Computed values

gas-phase dissociative ionization e⁻ + GeMe3(OPh) → GeMe3 + OPh⁺ + 2 e⁻ by ωB97M-V//ωB97X-D3(BJ) (remark: not checked against measurements) → thermochemical threshold Eth(0 K) 11.93 eV